Compound; Symmetry; System; Theory; Remark; Isotropic hyperfine coupling constant a_iso for ¹¹⁵In [MHz]; Axial hyperfine parameter b for indium-115 (with A∥ = a + 2b) [MHz]
bixbyite In2O3; Ia-3; Hf on In's site next to interstitial O, charge 0, spin 1/2, on the In site with 6 O at a mean 2.19 Å, about C1 symmetry, nucleus: In with 6 O at 2.09 to 2.22 Å, 3.8 Å from the atom with the most spin; DD-PBE0 on HSE06 geometries; "this charge is never the stable one; the isotropic part lacks core polarization"; -40.1; 3.01